DFT results

We ran r²SCAN on a (110) film of VMnAl₂ (≈12 Å thick, Al → Ga substitution at the outermost Al sites) (remark: doubtful) and found that its work function φ is 4.34 eV.
When a (001) film of Ag8Zn2Ga (about 12 Å thick (on the ordered crystal's own axes), with Au for the outermost Ag) is calculated with OFR2, the average DOS within approximately ±0.2 eV of the Fermi level is 0.350 states/eV per atom.
We ran r2SCAN+SOC on a sulfur atom occupying an antimony lattice site (next to 4 Ga and 2 Sb) in orthorhombic In₂Ga₃Sb₅ [F222, no. 22] (on 1 of 15 sublattice sites) and found that its average DOS within approximately ±0.4 eV of the Fermi level is 0.381 states/eV per atom.
When RhAsS [P213] is calculated with r²SCAN, the atomic volume is 16.3 Å³/atom.
We ran PET-OMAD-S (machine-learned potential) on triclinic Cu₂HPS₄ [P1, no. 1] and found that its bulk elastic modulus is 50 GPa.
We ran PBEsol on a neutral Au-on-Cu antisite in Pd5Au2Cu [Pbam] (32-atom cell) and found that its average DOS within approximately ±0.4 eV of the Fermi level is 1.110 states/eV per atom.
When a (100) film of Au₅Cu (≈10 Å thick, Au → Zn substitution at the outermost Au sites) is calculated with r²SCAN (remark: doubtful), the average DOS within approximately ±0.2 eV of the Fermi level is 0.352 states/eV per atom.
We ran r2SCAN+rVV10 on a germanium atom occupying an aluminum lattice site (site 2 of 3) in tetragonal SrGa₂Al₆ [P4/mmm, no. 123] (on 1 of 24 sublattice sites) (remark: doubtful) and found that its ΔE_sub is 0.54 eV.
We ran r²SCAN on a neutral tin monovacancy (site 2 of 2) in trigonal TiSn₂PtSe₈ [P3m1, no. 156] (36-atom host supercell) (remark: doubtful: the moment doesn't fit the electron count, so bands are partly filled on this k-mesh) and found that its cell spin magnetic moment is 1.375 Bohr magnetons and its largest single-site spin moment (m_max) is 0.286 Bohr magnetons.
When cubic Y₂RuNi [Fm3̄m, no. 225] is calculated with r²SCAN, the formation energy is -0.35 eV per atom.
We ran PBEsol on the (101) surface of MgNb2Rh3 [P4/mmm] (11.2 Å film) and found that its specific surface energy is 2.32 J m⁻².
We ran HISS on orthorhombic SrMgZn₂F₈ [Cmmm, no. 65] and found that its electron band mass is 0.54 mₑ.
We ran r²SCAN on a neutral nitrogen monovacancy (4-fold site) in trigonal Al₃NP₂ [P3m1, no. 156] (36-atom simulation cell, with respect to the elemental phases) and found that its formation energy E_f is 3.61 eV.
When monoclinic HgZn₂Cd₂STe₄ [C2, no. 5] is calculated with GAM, the theoretical E_gap is 0.37 eV.
We ran PBEsol on hexagonal TaIrCo [P6₃/mmc, no. 194] and found that its c33 is 567.8 GPa, its c44 is 109.6 GPa and its Poisson's ratio (Hill) is 0.307.
We ran PET-OMat-S+D3(BJ) (machine-learned potential) on an indium atom occupying a magnesium lattice site (site 1 of 2) in HP-clinoenstatite magnesium metasilicate (on 1 of 12 sublattice sites) and found that its ΔE_sub is 3.36 eV.